Simulation summary

At the r2SCAN ΔSCF on HSE06 geometries level, an O atom (bonded to 2 Si at 1.61 to 1.67 Å with an angle of 137°; 3.3 Å from the defect's centre; 0.4 Å into the amorphous SiO2 from the interface) at a Si dangling bond (backed by three Si, a centre of the Pb family) (charge -1; 0.6 Å into the Si from the interface) in a stack of SiO₂/Si(110) (remark: atoms' shifts narrowly missed their lab check; one small model of the interface) shows an O 1s core-level shift with respect to the mean binding energy in the interior of a-SiO₂ without the defect of -1.57 eV. According to LAK ΔSCF on r2SCAN geometries, an O atom (neighbours Ga at 1.88 Å (which has 4 O), In at 2.22 Å (6 O), Zn at 2.28 Å (5 O), In at 2.35 Å (6 O)) in In-Ga-Zn oxide (amorphous, 4:1:1 metal atomic ratio) (pristine structure from quench run 3) (remark: not checked against measurements; a learned potential made the glass) has an O 1s chemical shift in binding energy, referenced to the average of all O sites in the defect-free film of 0.02 eV. According to LAK ΔSCF on r2SCAN geometries, an O atom (neighbours Ga at 1.86 Å (which has 4 O), Ga at 1.88 Å (4 O), Zn at 1.95 Å (4 O); 2.39 Å from the defect) at an O vacancy (charge 0; the missing O was bonded to 2 In, 1 Ga and 1 Zn; nearest metals In at 1.8 Å, In at 1.9 Å, Ga at 2.2 Å, Zn at 2.5 Å and Ga at 3.6 Å) in In-Ga-Zn oxide (amorphous, 1:3:2 metal atomic ratio) (remark: not checked against measurements; a learned potential made the glass) has an O 1s chemical shift in binding energy, referenced to the average of all O sites in the defect-free film of 0.36 eV. At the LAK ΔSCF on r2SCAN geometries level, an O atom (neighbours Ga at 1.83 Å (which has 4 O), Zn at 1.94 Å (4 O), In at 2.10 Å (5 O); 3.05 Å from the defect) at an O vacancy (charge +2; the missing O was bonded to 1 In, 2 Ga and 1 Zn; nearest metals Ga at 2.1 Å, Ga at 2.2 Å, In at 2.7 Å, Ga at 3.0 Å and Zn at 3.1 Å) in In-Ga-Zn oxide (amorphous, 2:1:1 metal atomic ratio) (remark: not checked against measurements; a learned potential made the glass; includes a lasting rearrangement of the glass; without the cell's charged background, about 0.2 eV higher per unit of positive charge) shows an O 1s chemical shift in binding energy, referenced to the average of all O sites in the defect-free film of 0.34 eV. At the r2SCAN ΔSCF on HSE06 geometries level, an O atom (bonded to 1 Si at 1.62 Å and 2 Hf at 2.14 to 2.17 Å; 0.5 Å into the amorphous HfO2 from the SiO2/HfO2 interface nearest the channel's upper face) in a stack of HfO₂/SiO₂ gate stack on Si(110) (remark: atoms' shifts narrowly missed their lab check; one small model of the interface; includes this model's interface dipole) shows a ΔBE(O 1s) vs. the interior mean of the a-SiO₂ on the channel's top surface of -0.54 eV. According to HSE06 ΔSCF on r2SCAN geometries, an O atom (neighbours Ga at 1.83 Å (which has 4 O), Ga at 1.98 Å (4 O), In at 2.08 Å (6 O); 3.77 Å from the defect) at interstitial H (charge -1; as H on metal; nearest metals Ga at 1.8 Å, In at 1.9 Å, In at 2.7 Å, Ga at 2.9 Å and Ga at 3.4 Å) in amorphous ternary oxide containing indium and gallium in a mole ratio of 1 to 2 (remark: not checked against measurements; a learned potential made the glass; usually not the lowest form at this charge; without the cell's charged background, about 0.2 eV higher per unit of positive charge) has an O 1s chemical shift in binding energy, referenced to the average of all O sites in the defect-free film of -0.29 eV. At the LAK ΔSCF on r2SCAN geometries level, an O atom (bonded to 3 Hf at 2.04 to 2.15 Å; 3.1 Å from the defect's centre; 4.4 Å into the monoclinic HfO2(010) from the electrode's outer plane) at an O vacancy (4.3 Å into the monoclinic HfO2(010) from the electrode's outer plane) in a stack of monoclinic HfO2(010) between TiN(001) electrodes (remark: atoms' shifts narrowly missed their lab check; one small model of the interface; the stack has a lower, rebuilt form; includes a wider rearrangement of the stack; the shift's zero is unsure by a few tenths of an eV) shows an O 1s binding energy shift referenced to the average in defect-free monoclinic HfO₂(010) at 3–5.5 Å from the metal of 0.53 eV. According to r2SCAN ΔSCF, the Ge_{Ga}–N_{O} center in β-gallium oxide (charge 0, on the Ga site with 4 O at 1.84 to 1.87 Å and the O site with 4 Ga at 1.87 to 2.07 Å, atom: O with 1 Ge at 1.80 Å and 2 Ga at 1.88 to 1.99 Å, 1.8 Å from the defect) (remark: such values missed their lab check) has an oxygen 1s core-electron binding energy minus its value at the same site in the defect-free lattice of 0.52 eV, an O 1s binding energy minus its site-averaged value in the defect-free lattice of 0.65 eV, an O 1s initial-state CLS vs. the equivalent site in defect-free bulk of 0.59 eV and a final-state contribution to the O 1s core-level shift relative to the same site in the perfect crystal of -0.07 eV.